MoRuSi (space group Pnma) by HSE => E_f -0.47 eV per atom
C3 Nb2 Ti2 (space group #12) by PET-OMAD-S (machine-learned potential) => E_f -0.80 eV per atom
Au3 Bi1 In1 Sb1 (space group #65), superlattice with a 1 + 1 repeat by HSE (remark: doubtful: it includes the strain energy of another functional's geometry) => E_f -0.02 eV per atom
Ag2 In1 (space group #63) by GGA-PBEsol => E_f -0.06 eV per atom
ScCoBC (space group Pmm2), 1 + 1 superlattice by HSE => E_f -0.19 eV per atom
Bi1 Cd2 Cs1 Rb1 Sb1 (space group #28), superlattice with a 2 + 2 repeat by PET-OMat-S (machine-learned potential) => E_f -0.36 eV per atom
ordered CaCd0.5Zn0.5SeS (space group #6), superlattice with a 2 + 2 repeat by HSE => E_f -1.34 eV per atom
Fe1 Ga2 Ir4 Zn1 (space group #123) by HSE (remark: doubtful: it includes the strain energy of another functional's geometry) => E_f -0.55 eV per atom
Al1 Hf3 (space group #59) by MACE-MPA-0 (machine-learned potential) => E_f -0.21 eV per atom
TiNi2Pt2 (space group P2/m), 1 + 1 superlattice by GGA-PBEsol => E_f -0.25 eV per atom
La1 Ni1 (space group #194) by MACE-MPA-0 (machine-learned potential) => E_f -0.30 eV per atom; vs experiment: La1 Ni1 (Cmcm): formation enthalpy = -49.6 kJ/mol (298 K, high temperature calorimetry)
Ti3InN (space group Pm-3m) by r²SCAN => E_f -0.98 eV per atom
Ga2 Ni3 Ta1 (space group #123) by GGA-PBEsol => E_f -0.37 eV per atom
Ge3 Y1 (space group #63) by r²SCAN => E_f -0.48 eV per atom
Zr3Pb (space group P63/mmc) by optB88-vdW (remark: doubtful: it includes the strain energy of another functional's geometry) => E_f -0.15 eV per atom
ordered Hf0.5Ti0.5Ag (space group #25), superlattice with a 3 + 3 repeat by r2SCAN-L (remark: doubtful: it includes the strain energy of another functional's geometry) => E_f -0.03 eV per atom